DFT results

| Formula | Case | Functional | Remark | Summed infrared intensity of their stretches (before the step, field normal to the surface) [km/mol] |
|---|---|---|---|---|
| low-cristobalite SiO2(101) (single-silanol coverage: 4.9 nm⁻²) | those unreacted O-H bonds that were held in place (5 per cell) around the step O-Mo(NMe2)3* → O-MoH(NMe2)2* + MeN=CH2 (earlier: Mo(NMe2)4 binds at O-H and loses NMe2 as HNMe2), cell area 1.6 nm² | finite-field PBEsol | not checked against measurements; each bond is taken as a local mode | 16 |
| H-passivated Si(100)-2×1 surface made up of H–Si–Si–H dimers | those unreacted Si-H bonds that were held in place (4 per cell) around the step Si-H* + Hf(OMe)4 → Si-Hf(OMe)3* + MeOH, cell area 1.2 nm² | finite-field PBEsol | not checked against measurements; each bond is taken as a local mode | 55 |
| hydroxylated monoclinic HfO2(-111), with 2.3 terminal OH and 2.3 bridging OH per nm² | those unreacted O-H bonds that were held in place (4 per cell) around the step O-H* + Ru(EtCp)(dmpd) → O-Ru(EtCp)* + Hdmpd (dmpd = 2,4-dimethylpentadienyl), 1.3 nm² cell | finite-field PBEsol | not checked against measurements; each bond is taken as a local mode | 104 |